At the r2SCAN+rVV10 level, FrFeS2 [C2/c] shows a m_e* (DOS) of 5.4 mₑ, a conduction band effective density of states N_c at 300 K of 3.2e+20 per cm³, an energy separation to the next conduction band of the same spin of 0.05 eV, an effective mass (holes) of 1.5 mₑ, a density-of-states mass m_d* for holes of 2.1 mₑ and a N_v at 300 K of 7.8e+19 per cm³.

According to r2SCAN+rVV10, C6H9Cl3N2O5Sn [P-1] has a m_e* (DOS) of 2.6 mₑ, a conduction band effective density of states N_c at 300 K of 1e+20 per cm³, an energy of the next conduction band above the lowest one of 0.04 eV, a density-of-states mass m_d* for holes of 16 mₑ, a N_v at 300 K of 1.6e+21 per cm³ and an energy offset between the first and second valence bands of 0.27 eV.

According to r2SCAN meta-GGA, beta-rubidium silanide has a m_e* (DOS) of 0.79 mₑ, a conduction band effective density of states N_c at 300 K of 1.8e+19 per cm³, an energy of the next conduction band above the lowest one of 0.76 eV, an effective mass (holes) of 1.2 mₑ, a density-of-states mass m_d* for holes of 1.4 mₑ and a N_v at 300 K of 4.2e+19 per cm³.

At the r2SCAN meta-GGA level, lithium oxide (Li2O) [P42/mnm] shows a m_e* (DOS) of 0.85 mₑ, a conduction band effective density of states N_c at 300 K of 2e+19 per cm³, an energy of the next conduction band above the lowest one of 0.01 eV, an effective mass (holes) of 1.9 mₑ, a density-of-states mass m_d* for holes of 2.6 mₑ and a N_v at 300 K of 1.1e+20 per cm³.

At the r2SCAN+rVV10 level, Rb2NaCaCl5 [Cmcm] shows a m_e* (DOS) of 0.52 mₑ, a conduction band effective density of states N_c at 300 K of 9.3e+18 per cm³, an energy of the next conduction band above the lowest one of 0.10 eV, an effective mass (holes) of 1.9 mₑ, a density-of-states mass m_d* for holes of 2.3 mₑ and a N_v at 300 K of 8.5e+19 per cm³.

At the r2SCAN+U level, Sr4CuMn2O9 [P1] shows a m_e* (DOS) of 13 mₑ, a conduction band effective density of states N_c at 300 K of 1.2e+21 per cm³, an energy separation to the next conduction band of the same spin of 0.08 eV, an absolute energy difference between the majority- and minority-spin conduction band edges of 0.73 eV, an effective mass (holes) of 20 mₑ and a density-of-states mass m_d* for holes of 7.3 mₑ.

At the r2SCAN meta-GGA level, La4Rh4O11 [Pm] shows a m_e* (DOS) of 3.6 mₑ, a conduction band effective density of states N_c at 300 K of 1.7e+20 per cm³, an energy of the next conduction band above the lowest one of 0.51 eV, an effective mass (holes) of 0.28 mₑ, a density-of-states mass m_d* for holes of 1.4 mₑ and a N_v at 300 K of 4.3e+19 per cm³.

At the r2SCAN meta-GGA level, Tm2O2(CN2) [P-3m1] shows a m_e* (DOS) of 0.70 mₑ, a conduction band effective density of states N_c at 300 K of 1.5e+19 per cm³, an energy of the next conduction band above the lowest one of 1.24 eV, an effective mass (holes) of 2.9 mₑ, a density-of-states mass m_d* for holes of 8.1 mₑ and a N_v at 300 K of 5.8e+20 per cm³.

According to r2SCAN+U, nickel pyroarsenate (Ni2As2O7) [P1] has a m_e* (DOS) of 0.39 mₑ, a conduction band effective density of states N_c at 300 K of 6.1e+18 per cm³, an energy separation to the next conduction band of the same spin of 0.57 eV, an effective mass (holes) of 35 mₑ, a density-of-states mass m_d* for holes of 13 mₑ and a N_v at 300 K of 1.2e+21 per cm³.

At the r2SCAN meta-GGA level, TlC3ON3 [C2/c] shows a m_e* (DOS) of 5.4 mₑ, a conduction band effective density of states N_c at 300 K of 3.1e+20 per cm³, an energy of the next conduction band above the lowest one of 0.00 eV, an effective mass (holes) of 2.6 mₑ, a density-of-states mass m_d* for holes of 4.3 mₑ and a N_v at 300 K of 2.2e+20 per cm³.

According to r2SCAN+rVV10, C4H8O2S2 [P21/c] has a m_e* (DOS) of 2.4 mₑ, a conduction band effective density of states N_c at 300 K of 9.1e+19 per cm³, an energy of the next conduction band above the lowest one of 0.30 eV, an effective mass (holes) of 4.5 mₑ, a density-of-states mass m_d* for holes of 4.5 mₑ and a N_v at 300 K of 2.4e+20 per cm³.

According to r2SCAN+U, ScCrF6 [Fm-3m] has a m_e* (DOS) of 3.3 mₑ, a conduction band effective density of states N_c at 300 K of 1.5e+20 per cm³, an energy separation to the next conduction band of the same spin of 0.04 eV, an effective mass (holes) of 6.5 mₑ, a density-of-states mass m_d* for holes of 8.0 mₑ and a N_v at 300 K of 5.7e+20 per cm³.

According to r2SCAN meta-GGA, SrYCuS3 [Pnma] has a m_e* (DOS) of 0.72 mₑ, a conduction band effective density of states N_c at 300 K of 1.5e+19 per cm³, an energy of the next conduction band above the lowest one of 0.29 eV, an effective mass (holes) of 1.1 mₑ, a density-of-states mass m_d* for holes of 1.3 mₑ and a N_v at 300 K of 3.9e+19 per cm³.

According to r2SCAN+rVV10, C12H8CdN2O5 [P-1] has a m_e* (DOS) of 4.1 mₑ, a conduction band effective density of states N_c at 300 K of 2.1e+20 per cm³, an energy of the next conduction band above the lowest one of 0.47 eV, an effective mass (holes) of 7.0 mₑ, a density-of-states mass m_d* for holes of 8.0 mₑ and a N_v at 300 K of 5.6e+20 per cm³.

At the r2SCAN meta-GGA level, Cr4GeS8 [F-43m] shows a m_e* (DOS) of 0.41 mₑ, a conduction band effective density of states N_c at 300 K of 6.5e+18 per cm³, an energy separation to the next conduction band of the same spin of 0.89 eV, an effective mass (holes) of 2.2 mₑ, a density-of-states mass m_d* for holes of 3.3 mₑ and a N_v at 300 K of 1.5e+20 per cm³.

At the r2SCAN meta-GGA level, RbMgScO3 [Cmcm] shows a m_e* (DOS) of 0.93 mₑ, a conduction band effective density of states N_c at 300 K of 2.3e+19 per cm³, an energy of the next conduction band above the lowest one of 0.34 eV, an effective mass (holes) of 1.8 mₑ, a density-of-states mass m_d* for holes of 3.4 mₑ and a N_v at 300 K of 1.6e+20 per cm³.

According to r2SCAN+U, BaFeSi4O10 [P4/nmm] has a m_e* (DOS) of 0.33 mₑ, a conduction band effective density of states N_c at 300 K of 4.8e+18 per cm³, an energy separation to the next conduction band of the same spin of 1.53 eV, an absolute energy difference between the majority- and minority-spin conduction band edges of 0.25 eV, an effective mass (holes) of 45 mₑ and a density-of-states mass m_d* for holes of 11 mₑ.

At the r2SCAN+U level, Ac3Al2MoO9 [P-3m1] shows a m_e* (DOS) of 0.72 mₑ, a conduction band effective density of states N_c at 300 K of 1.5e+19 per cm³, an energy separation to the next conduction band of the same spin of 0.00 eV, an effective mass (holes) of 3.4 mₑ, a density-of-states mass m_d* for holes of 8.8 mₑ and a N_v at 300 K of 6.5e+20 per cm³.

At the r2SCAN+rVV10 level, LiTlAl2Br8 [P-3] shows a m_e* (DOS) of 3.9 mₑ, a conduction band effective density of states N_c at 300 K of 1.9e+20 per cm³, an energy of the next conduction band above the lowest one of 0.17 eV, an effective mass (holes) of 5.7 mₑ, a density-of-states mass m_d* for holes of 11 mₑ and a N_v at 300 K of 9.3e+20 per cm³.

At the r2SCAN meta-GGA level, Li2CaNpS4 [I-4m2] shows a m_e* (DOS) of 9.2 mₑ, a conduction band effective density of states N_c at 300 K of 7e+20 per cm³, an energy separation to the next conduction band of the same spin of 0.04 eV, an effective mass (holes) of 4.1 mₑ, a density-of-states mass m_d* for holes of 4.3 mₑ and a N_v at 300 K of 2.2e+20 per cm³.

According to r2SCAN+rVV10, Cs2Er2PaS6 [C2/m] has a m_e* (DOS) of 1.4 mₑ, a conduction band effective density of states N_c at 300 K of 4.4e+19 per cm³, an energy separation to the next conduction band of the same spin of 0.09 eV, an absolute energy difference between the majority- and minority-spin conduction band edges of 0.10 eV, a density-of-states mass m_d* for holes of 12 mₑ and a N_v at 300 K of 1e+21 per cm³.

At the r2SCAN meta-GGA level, PdPtS2 [Pmmm] shows a m_e* (DOS) of 0.89 mₑ, a conduction band effective density of states N_c at 300 K of 2.1e+19 per cm³, an energy of the next conduction band above the lowest one of 1.74 eV, an effective mass (holes) of 0.67 mₑ, a density-of-states mass m_d* for holes of 1.7 mₑ and a N_v at 300 K of 5.3e+19 per cm³.

At the r2SCAN meta-GGA level, Ca2NI [P63/mmc] shows a m_e* (DOS) of 1.7 mₑ, a conduction band effective density of states N_c at 300 K of 5.5e+19 per cm³, an energy of the next conduction band above the lowest one of 0.16 eV, an effective mass (holes) of 3.6 mₑ, a density-of-states mass m_d* for holes of 6.9 mₑ and a N_v at 300 K of 4.5e+20 per cm³.

At the r2SCAN meta-GGA level, NaPaN2 [R-3m] shows a m_e* (DOS) of 5.5 mₑ, a conduction band effective density of states N_c at 300 K of 3.2e+20 per cm³, an energy of the next conduction band above the lowest one of 0.83 eV, an effective mass (holes) of 1.0 mₑ, a density-of-states mass m_d* for holes of 3.2 mₑ and a N_v at 300 K of 1.4e+20 per cm³.